At the rev-vdW-DF2 level, atomic I on CH3-precovered Ru(0001) (5.9 CH3/nm²) (slab cell with a surface area of 1.02 nm²) shows an adsorbate net charge from Bader charge analysis of -0.20 e, a work-function difference between the surface with and without the adsorbate of 0.36 eV and a highest-frequency harmonic mode of the adsorbate of 124 cm⁻¹.